Computed values

amorphous InGaZnO4 of low density (5.24 g/cm³), O atom (neighbours Ga at 1.82 Å (which has 4 O), Ga at 1.85 Å (4 O), In at 2.29 Å (5 O)), defect-free, quenched sample 3, 1 eV broadening, energy scale calibrated to ZnO's measured peak by r2SCAN with a full core hole (remark: such values missed their lab check; a learned potential made the glass) → leading-edge position of the O K-edge XAS at σ_abs = 0.25 Mb 532.21 eV, centre of gravity of the oxygen K-edge X-ray absorption spectrum over 528–548 eV 538.62 eV, energy of the 1st of 2 peaks in the oxygen K-edge X-ray absorption spectrum 534.1 eV, E_peak (O K-edge XAS, 2nd of 2 peaks) 537.0 eV